TASK gives Sr4TeSe3 (R-3m) a reciprocal of the direction-averaged inverse hole effective mass of 0.675 m_e.

optB88-vdW predicts that Ba2CuZnGa2 (P-6m2) has an atomic volume of 28.5 Å3/atom.